First-principles data

* HgSiS (Pmn21): HSE (remark: doubtful: it relaxed to a cell whose proportions differ from the given one's by over 8%; without LO-TO splitting) ω_max(Γ) 404 1/cm
* CaMgInZn2 (F222, no. 22): r²SCAN density ρ 4.672 g/cm^3, average nearest-neighbor distance ⟨dNN⟩ 2.739 Å, mean interatomic distance between magnesium and its 8 nearest neighbouring atoms 2.912 Å, mean interatomic distance between indium and its 8 nearest neighbouring atoms 2.912 Å
* Pt2Sn (I4/mmm, no. 139): rev-vdW-DF2 volume 19.5 Å³ per atom
* Rb3KI4 (Cmmm, no. 65): r²SCAN (remark: without LO-TO splitting) ω_max(Γ) 103 1/cm
* LiAlC2O6 (R-3, no. 148): HSE calculated minimum direct band gap 7.306 eV
* CdBe7S5Se3 (P3m1): PET-OMat-S+D3(BJ) (machine-learned potential) formation enthalpy -0.89 eV per atom
* SrFe2O6 (P-31m): PBEsol+U+SOC (remark: not the ground state) largest atomic spin magnetic moment 2.814 μB, maximum absolute m_orb over all atomic sites 0.012 μB
* Ba2YTaO6 (C2/m): GGA-PBEsol (remark: without LO-TO splitting) ω_max(Γ) 804 1/cm
* Tl4As3Bi (P-43m, no. 215): GGA-PBEsol formation enthalpy 0.20 eV per atom
* RbHg4P2Bi (R-3m, no. 166): GGA-PBEsol lowest zone-center optical phonon frequency (negative if imaginary) 17.68 1/cm
* NaAuF2 (P63/mmc, no. 194): TASK calculated bandgap 0.92 eV
* Sr2SnPbSi (Pm), +2.4% biaxial strain in the (010) plane, other dimensions held: GGA-PBEsol density of states N(E) averaged over approximately EF ± 0.2 eV 0.484 states/eV per atom, elastic strain energy 9.920 meV per atom, average in-plane stress (tensile positive) 1.987 GPa